Calculations on RuAsP (Pmn21) (+2% biaxial strain in the (001) plane) with PET-OMat-S+D3(BJ) (machine-learned potential) yield an atomic volume of 15.9 Å3/atom.
Calculations on Sn4Mg2Se5Te (#156) with DFT-HSE06 (remark: doubtful) yield a calculated lowest direct bandgap of 0.277 eV.
With DFT-HSE06, we obtain for In2LiSbTe2 (#119) a CBM effective mass of 0.11 m0.
With DFT (LDA), we obtain for Al2InP2As (#8) a lowest ω_opt(Γ) (< 0 if imaginary) of 79.26 cm-1.